amorphous InGaZnO4 (cooled at 3 K/ps), Ga atom (neighbours O at 1.83, 1.84, 1.85 and 1.86 Å; nearest metal Zn at 2.90 Å), defect-free, quenched sample 7 by HSE06 ΔSCF on r²SCAN geometries (remark: not checked against measurements; a learned potential made the glass) => core-level Ga 2p binding-energy shift (relative to its element's mean in the defect-free film) -0.34 eV